formula, symmetry, case, functional, remark, result
GaAl7N8, Cm, "In on Ga's site, an ordered alloy", HSE, -, "nearest-neighbour In–N distance, charge state 0 2.08 angstrom; distance of the In atom from the lattice site, charge 0 0.01 angstrom"
YAl₃N₄ (yttrium aluminum nitride), Cm, "In-for-Al substitution, ordered alloy, Wyckoff position 2a, coordinated by 4 N at an average distance of 1.96 Å", HSE, this charge state isn't settled, "nearest-neighbour In–N distance, charge state +1 2.13 angstrom; distance of the In atom from the lattice site, charge +1 0.08 angstrom; nearest-neighbour In–N distance, charge state 0 2.15 angstrom; distance of the In atom from the lattice site, charge 0 0.05 angstrom; nearest-neighbour In–N distance, charge state -2 2.26 angstrom; distance of the In atom from the lattice site, charge -2 0.13 angstrom"